Calculated properties

Within r²SCAN, ordered Ba<sub>0.5</sub>Sr<sub>0.5</sub>In<sub>2</sub> in Imm2, No. 44 is found to have a first-neighbor distance r(In–In) of 2.97 Å, a nearest-neighbour Sr–In distance of 3.48 Å and a nearest-neighbour Ba–In distance of 3.53 Å.
PdPtAuIn in F-43m was studied in r²SCAN, where its nearest-neighbour Pd–In distance equals 2.80 Å and its nearest-neighbour Pt–Au distance equals 2.80 Å.